At the revPBE level, monoclinic Y3In3AlGaN8 (space group Cm) (remark: doubtful: it includes the strain energy of another functional's geometry) shows a mixing enthalpy with respect to Cm Y3In3Al2N8 and Cm Y3In3Ga2N8 of -2.041 meV atom⁻¹.